* FeSi-type OsSi (P213): DFT-r2SCAN calculated band gap 0.61 eV [experiment: band gap = 0.34 eV (cubic)]
* Al1 In1 P2 (Cm): HSE06 with spin-orbit coupling where it matters, averaged at 300 K, over all directions mean hole mass in HSE06 0.68 mₑ
* Hf4 In1 S8 (P-3m1): DFT-r2SCAN shear modulus 17 GPa, Young's modulus 42 GPa
* Na1 P3 Rh5 (P4/nmm): DFT-r2SCAN shear modulus 66 GPa, Young's modulus 169 GPa